Simulation summary

Compound	System	Functional	Remark	Result
clean nickel (111) surface	ordered monolayer of the phosphonic acid C2H7O3P (R-PO(OH)2 → RPO3H* + ½ H2, R = ethyl), 4.81 molecules/nm², 1 per cell	rev-vdW-DF2	-	average number of bonds formed with the substrate 2 per molecule; mean bonding distance between oxygen in the molecule and nickel in the surface 1.97 Å
bare Ir(111)	ordered monolayer of C6H6O (R-OH → RO* + ½ H2, R = phenyl), 3.93 molecules per nm², 2 per cell	rev-vdW-DF2	a ring has leant over, and binds through its carbons	average number of bonds formed with the substrate 4 per molecule; mean bonding distance between oxygen in the molecule and iridium in the surface 2.09 Å; mean bonding distance between carbon in the molecule and iridium in the surface 2.22 Å
α-quartz SiO2(0001) surface with a geminal silanol density of 9.7 nm⁻²	ordered monolayer of the silanetriol C6H3F5O3Si (O-H* + R-Si(OH)3 → O-Si(OH)2R* + H2O, R = pentafluorophenyl), 3.25 molecules/nm², 2 per cell	rev-vdW-DF2	the silanes aren't cross-linked; includes a rearrangement of the surface	average number of bonds formed with the substrate 1 per molecule; mean bonding distance between silicon in the molecule and oxygen in the surface 1.64 Å
bare rutile SnO2(110)	ordered monolayer of the phosphonic acid C2H7O3P (R-PO(OH)2 → RPO3H* + H*, R = ethyl, H* on a surface anion), 3.11 molecules per nm², 2 per cell	rev-vdW-DF2	sensitive to the slab's thickness; a proton has passed between the heads, so the equation gives their average form	average number of bonds formed with the substrate 1.5 per molecule; mean bonding distance between oxygen in the molecule and tin in the surface 2.10 Å